First-principles data

PBEsol gives a (001) film of In$_6$Ir$_4$Ba (about 10 Å thick (on the ordered crystal's own axes)) a mean density of states in a window of roughly ±0.2 eV centred on E$_F$ of 0.700 states/eV per atom.
PBEsol gives the (010) surface of La3Ir3Ga2 (Cmcm) (11.8 Å film) a mean density of states in a window of roughly ±0.2 eV centred on E$_F$ of 0.558 states/eV per atom.